Simulation summary

1. film of Ru(0001) on ThO$_{2}$(111): r2SCAN+rVV10 spacing 1.85 Å